Calculated properties

Cd2SrBr6 (P-62m)
functional: vdW-DF3-opt1
lowest zone-center optical phonon frequency (negative if imaginary): -85.82 1/cm

RuPt (P4/mmm), on the lattice of FePt
functional: DFT-r2SCAN
lowest zone-center optical phonon frequency (negative if imaginary): 179.1 1/cm

wurtzite InSb, uniaxial [0001] strain of +1.5%, laterally clamped
functional: DFT (LDA)
lowest zone-center optical phonon frequency (negative if imaginary): 31.92 1/cm

Al2BaHg2Mg (P-3m1, trigonal)
functional: AM05
lowest zone-center optical phonon frequency (negative if imaginary): 44.59 1/cm

NiAs-type AlAs (P63/mmc)
functional: DFT-PBEsol
lowest zone-center optical phonon frequency (negative if imaginary): 156.8 1/cm

PdSbAs (Pmn21)
functional: HISS
lowest zone-center optical phonon frequency (negative if imaginary): 86.35 1/cm

C4Cr2HfSi (P3m1, trigonal)
functional: optPBE-vdW
lowest zone-center optical phonon frequency (negative if imaginary): 80.95 1/cm

orthorhombic PtSi, uniaxial [001] strain of +1%
functional: MACE-MPA-0 (machine-learned potential)
lowest zone-center optical phonon frequency (negative if imaginary): 21.12 1/cm

CdMgS5Zn3 (R3m, rhombohedral), ε_biax = +2% in the (0001) plane, all other strains zero
functional: DFT-PBEsol
lowest zone-center optical phonon frequency (negative if imaginary): 36.13 1/cm
average high-frequency dielectric constant: 5.730
static refractive index n(0) averaged over directions: 2.394
optical birefringence (extraordinary minus ordinary): -0.036

LuCuO2 (P63/mmc), -1% biaxial strain in the (10-10) plane
functional: DFT-PBEsol
lowest zone-center optical phonon frequency (negative if imaginary): 23.50 1/cm
average high-frequency dielectric constant: 5.279
static refractive index n(0) averaged over directions: 2.298

BaN6 (Fddd, orthorhombic)
functional: r2SCAN+D3(BJ)
lowest zone-center optical phonon frequency (negative if imaginary): 41.82 1/cm
average high-frequency dielectric constant: 2.887
static refractive index n(0) averaged over directions: 1.699

cinnabar-type HgO, uniaxial [0001] strain of +2.4%
functional: HSE06+D3
lowest zone-center optical phonon frequency (negative if imaginary): 32.74 1/cm

AlB2-type B2Zr (P6/mmm, hexagonal), strained +4.5% in shear between [0001] and [1-100]
functional: HISS
lowest zone-center optical phonon frequency (negative if imaginary): 441.5 1/cm

ScGeTe3 (P-31m), on the lattice of ScSiTe3
functional: r2SCAN+D3(BJ)
lowest zone-center optical phonon frequency (negative if imaginary): 58.30 1/cm

BaNb2O6 (Pbam, orthorhombic)
functional: DFT-PBEsol
lowest zone-center optical phonon frequency (negative if imaginary): 37.85 1/cm
average high-frequency dielectric constant: 5.399
static refractive index n(0) averaged over directions: 2.324

NbNi4 (I4/m), on the lattice of NbPt4
functional: DFT-HSE06
lowest zone-center optical phonon frequency (negative if imaginary): -60.47 1/cm

ZrGa2 (P6/mmm), +4.5% shear strain between [0001] and [11-20]
functional: DFT-HSE06
lowest zone-center optical phonon frequency (negative if imaginary): 15.38 1/cm

MgZr3 (P-6m2, hexagonal)
functional: PET-OMat-S (machine-learned potential)
lowest zone-center optical phonon frequency (negative if imaginary): 58.23 1/cm

Ru5Ge (P2/m), -1% uniaxial strain along [010]
functional: DFT-PBEsol
remark: doubtful: it relaxed to a cell whose proportions differ from the given one's by over 8%
lowest zone-center optical phonon frequency (negative if imaginary): 63.80 1/cm

rock-salt OZn, uniaxial [001] strain of -1%
functional: PET-OMat-S (machine-learned potential)
lowest zone-center optical phonon frequency (negative if imaginary): 196.0 1/cm

AgNi2Sn (P63/mmc, hexagonal)
functional: DFT-PBEsol
lowest zone-center optical phonon frequency (negative if imaginary): 74.54 1/cm
e-ph resistivity at room temperature (I ∥ ab): 7.864 uOhm cm
phonon resistivity ρ_ph parallel to c at room temperature: 12.96 uOhm cm
electron-phonon coupling constant λ: 0.283
electronic mean free path ℓ at room temperature: 9.572 nm

Ag2CrO2 (P-3m1)
functional: MACE-MPA-0 (machine-learned potential)
lowest zone-center optical phonon frequency (negative if imaginary): 42.80 1/cm

C4SiTaTi2 (P3m1, trigonal), uniaxial [0001] strain of -2.4%
functional: DFT-HSE06
lowest zone-center optical phonon frequency (negative if imaginary): 87.74 1/cm

Al5Bi2P3 (R3m, rhombohedral)
functional: DFT-r2SCAN
lowest zone-center optical phonon frequency (negative if imaginary): 30.05 1/cm